DFT results

With a photodiode's simulation (drift-diffusion, with HSE06's gap and AMSET on r2SCAN's bands), we obtain for lanarkite-type Pb2O(SeO4) (remark: for evenly absorbed light, since the calculation absorbs none) a photodiode f_3dB of 2.29 GHz and a J_sat of 2735.9 A/cm².

Calculations on Ga4GeSb2Te in I-42m with a photodiode's simulation (drift-diffusion, with HSE06's gap and carriers and r2SCAN's spectrum) yield a photodiode f_3dB of 98.02 GHz, an efficiency-bandwidth product of 85.80 GHz, a J_sat of 37571.9 A/cm² and a quantum efficiency η at λ = 940 nm of 88 %.